First-principles data

Compound & Symmetry & Theory & Shear modulus [GPa] & Young's modulus [GPa] \\
\hline
Br$_{6}$Hg$_{7}$P$_{4}$Sn & P2$_{1}$3, cubic & r²SCAN+rVV10 & 14 & 39 \\
LiS$_{2}$Sc & Pmmn, orthorhombic & r²SCAN+rVV10 & 42 & 102 \\
Th2CmO6 & Immm & r2SCAN & 82 & 214 \\
Li$_{3}$O$_{12}$S$_{3}$V & P-1, triclinic & r2SCAN & 22 & 48 \\